DFT results

Q: What does DFT-HSE06 give for the BaHfSe₃(001) surface (Cmcm, #63) (thickness t = 5.2 Å)?
A: The E_vac − E_CBM is 3.20 eV.